DFT results

Crystal, Symmetry, Method, Stiffness coefficient c46 [GPa]
C₃H₅NO₃, No. 14, r2SCAN+rVV10, -0.4